[r2SCAN with HSE06 band edges] Ga₃AlP₄ (No. 215), substitutional Br impurity at the P site, atomically ordered alloy, growth limit most favourable to defect formation, bromine and phosphorus chemical potentials of -1.52 and -1.05 eV, respectively, measured from the elements (remark: not checked against measurements): formation energy with Fermi level at valence band top (charge +2) = -0.20 eV, formation energy with Fermi level at valence band top (charge +1) = 1.58 eV, formation energy with Fermi level at valence band top (charge 0) = 3.59 eV, formation energy with Fermi level in mid gap = 2.08 eV
[rev-vdW-DF2] cyclo[C(CH₂CH₃)CH₂CH₂CHCH](ads) on Rh(100): shortest bond from adsorbate C to surface Rh = 2.10 Å, longest C-C bond length within the adsorbate = 1.55 Å
[r²SCAN] bulk GaN (P63mc) in which aluminum occupies 2.78% of the gallium positions (impurity density 1.2×10²¹ cm⁻³), periodic neutral impurities, r2SCAN lattice of the undoped host, spin-orbit coupling neglected (remark: the same calculation in HSE06 missed its lab check): calculated change in the band gap on doping (between the host-like band edges) = 0.046 eV
[PBE0-D3(BJ)/SMD//B3LYP-D4] aqueous cleavage of the Si-N bond of Si(SiH3)2(NH2)-NHSiH3 (a cluster model of silicon-rich nitride) by water (helped by H3PO4), with 3 extra explicit water molecules and 1 M etchant, via an associative route (remark: this method missed its lab check; the change with temperature is unreliable; probably overstates the barrier, as another protonated group would leave first; ωB97M-V's Si-N barriers are far below those from measured etch rates): log10 of the Eyring rate per bond in s⁻¹ (80 °C, 1 mol/L of etchant) = 6.4, log10 of the Eyring rate per bond in s⁻¹ (160 °C, 1 mol/L of etchant) = 7.5
[HSE06 on r2SCAN+rVV10 geometries] polar orthorhombic (Pca21) HfO2 with Sr on 3.12% of the cation sites and Mo on 3.12% of the cation sites, stress-free, one quasi-random Hf30SrMoO64 cell, lowest unconstrained path found for polarization reversal in 32 formula units (remark: not checked against measurements): switching barrier = 30.7 meV per formula unit
[r²SCAN] oxygen interstitial defect in a-Ga-Zn-O, Ga/Zn = 1/5, charge -2, as an oxide ion, with O bonded to Zn at 1.93 Å, Zn at 1.97 Å, Zn at 2.00 Å, Zn at 2.00 Å (remark: a learned potential made the glass; a lower form exists): highest harmonic wavenumber of the defect's atoms, with the host held = 540 cm-1, Bader charge of that O = -1.27 e
[r2SCAN ΔSCF on r2SCAN+rVV10 geometries] pristine GaAs (110) facet, N atom (bonded to 3 H, and to Ga of the surface) of intact adsorbed NH3, adsorbate coverage of 0.74 per nm² (remark: its lab check passed, but had no case like this): core-level N 1s binding energy (from the vacuum level of the adsorbate-free surface, calibrated to one measured line) = 405.40 eV
[ωB97X-D3(BJ)] reactant complex of the gas-phase ligand exchange Ni(CH2CHCH2)Cp + Al(N(CH3)2)3 → Ni(N(CH3)2)Cp + Al(CH2CHCH2)(N(CH3)2)2, S = 0: entropy at 298 K and 1 bar relative to the separated reactants = -176.9 J/(mol K), total Hirshfeld charge on the first reactant's atoms = 0.00 e